Simulation summary

At the vdW-DF level, InGeTe2 (space group R-3m, #166) shows an energy of formation of -0.20 eV per atom.
According to HSE06+D3(BJ), zirconium silicon telluride (space group P4/nmm, #129) (remark: doubtful: it relaxed to a cell whose proportions differ from the given one's by over 8%) has a highest zone-centre vibration of the computed cell of 360.7 cm⁻¹.
At the PBEsol level, RbVOBr4 (space group C2, #5) shows an energy of formation of -1.47 eV per atom.
According to PBEsol, AuAl (space group P2_13, #198) (at the lattice parameters of PdAl) has a density of states within about 0.2 eV of the Fermi level of 0.186 states/eV per atom.
At the GAM level, full-Heusler Ba2AuSb shows a calculated band gap of 0.46 eV.
According to HSE06, WFe3Si2 (space group P4/mmm, #123) has a calculated band gap of 0.00 eV.
According to r²SCAN, vacancy-ordered double perovskite rubidium hexachlorostannate(IV) (+1% [001] uniaxial strain) has a lowest optical phonon at the zone centre (negative if imaginary) of 24.09 cm⁻¹, a mean electronic relative permittivity of 2.731, a long-wavelength refractive index (mean over directions) of 1.652 and a birefringence (extraordinary less ordinary index) of 0.000. Experimentally, unstrained Rb2SnCl6 (Fm-3m) has a refractive index of 1.658 (at 589 nm).
At the HSE06 level, Zr2NbC (space group P-6m2) shows a calculated band gap of 0.00 eV.
At the TM level, InB4P5 (space group R3m) shows a density of states within about 0.2 eV of the Fermi level of 0.148 states/eV per atom.
According to HSE06, LaRuZn (space group P-6m2, #187) (remark: doubtful: it includes the strain energy of another functional's geometry) has an energy of formation of -0.18 eV per atom.
At the MACE-MPA-0 (machine-learned potential) level, FePtAl2 (space group P4/mmm, #123) shows a shear modulus (Hill average) of 86.28 GPa, a Young's modulus (Hill average) of 228.9 GPa, an elastic constant C11 of 271.2 GPa, an elastic constant C12 of 183.0 GPa, an elastic constant C13 of 182.5 GPa and an elastic constant C33 of 352.2 GPa.
According to HSE06, ZrRuNiAl (space group F-43m, #216) (remark: without LO-TO splitting) has a top optical phonon of 284 cm⁻¹.